Calculated properties

According to r2SCAN+rVV10, Ir(111) with a top layer of composition Ir0.75Pd0.25 (remark: the added element's arrangement is assumed) has a d-band centre of top-layer Ir relative to the Fermi level of -2.21 eV and a d-band centre of top-layer Pd relative to the Fermi level of -2.71 eV.